When SmLaRh2Pt2 [Imm2] (-1.5% biaxial strain in the (001) plane) is calculated with DFT (PBEsol), the a-axis lattice constant is 5.286 Å, the b is 5.325 Å, the cell length c is 7.749 Å, the density is 13.48 g/cm^3, the mean nearest-neighbour (NN) spacing is 2.804 Å and the minimum first-shell coordination distance d<sub>min</sub> of Sm is 3.116 Å.